Simulation summary

compound & symmetry & system & functional & remark & result \\
\hline
Zn$_2$SrCs$_2$S$_4$ & C2/m, no. 12 & (010) slab, film thickness 4.1 Å & HSE06 hybrid DFT & - & electron affinity 1.72 eV \\
Ag2CuSnS4 & I-4 & In substituting for Sn, 1 in 4 & AM05 & doubtful: it includes the strain energy of another functional's geometry & substitution energy 0.21 eV \\
CuV$_{12}$Ge$_3$ & Pmmm, no. 47 & neutral vanadium vacancy (Vac$_{\mathrm{V}}$) (site 3 of 5), supercell of 32 atoms & GAM & - & density of states within about 0.4 eV of the Fermi level 1.252 states/eV per atom \\
Ti2TaRu6Al3 & P-3m1 & neutral Ru vacancy (next to 4 Al, 3 Ta and 1 Ti), 36-atom cell, from the pure elements & HSE06 hybrid DFT & doubtful: it includes the strain energy of another functional's geometry & defect formation energy 2.94 eV \\
CuZnBa$_4$H$_{12}$ & Cmmm, no. 65 & - & OFR2 & doubtful: it includes the strain energy of another functional's geometry & energy of formation -0.41 eV per atom \\
RbLiZnO2 & C2/m & (100) surface, 14.3 Å film & HSE03 & - & ionization potential 3.57 eV \\
RuNb$_3$ & P4/mmm, no. 123 & - & r2SCAN+D3(BJ) & - & density of states within about 0.4 eV of the Fermi level 0.568 states/eV per atom \\
AgBC$_4$N$_4$ (silver tetracyanoborate) & P$\bar{4}$3m, no. 215 & - & HSE06 hybrid DFT & - & median energy of the optical transitions 10.55 eV \\
Co$_2$RhRb$_2$S$_4$ & Fmmm, no. 69 & - & DFT (PBEsol) & - & largest spin moment on one atom 1.048 μB \\
Al$_3$PAs$_2$ & Cmc2$_1$, no. 36 & - & SevenNet-0 (machine-learned potential) & - & elastic Debye temperature 390.6 K \\
InAg$_2$ & Pnma, no. 62 & - & r2SCAN+D3(BJ)-ATM & - & density of states within about 0.4 eV of the Fermi level 0.273 states/eV per atom \\
Bi$_2$Hg & P$\bar{3}$m1, no. 164 & (10$\bar{1}$0) slab, film thickness 7.8 Å & HSE06 hybrid DFT & doubtful & density of states within about 0.2 eV of the Fermi level 0.419 states/eV per atom \\